r2SCAN meta-GGA gives AlAs [F-43m] (in biaxial tension in (100), equal strains in the plane, free along its normal) a strain normal to the plane (at 12% biaxial strain) of -13.0 %, a strain normal to the plane (at 14% biaxial strain) of -15.4 %, a strain normal to the plane (at 16% biaxial strain) of -17.6 %, a strain normal to the plane (at 18% biaxial strain) of -20.0 %, a strain normal to the plane (at 20% biaxial strain) of -23.1 % and a strain normal to the plane (at 22% biaxial strain) of -26.4 %.